Calculated properties

We ran ωB97M-V//PBE0-D3(BJ) on the gas-phase reaction BCl2(NEtMe) → BHCl2 + MeN=CHMe (remark: not checked against measurements) and found that its reaction enthalpy ΔH$_{r}$ at T = 298 K is 211.4 kJ mol⁻¹, its reaction free energy at 298 K and 1 bar is 160 kJ mol⁻¹, its reaction free energy at 500 K and 1 bar is 124 kJ mol⁻¹ and its reaction free energy at 700 K and 1 bar is 88 kJ mol⁻¹.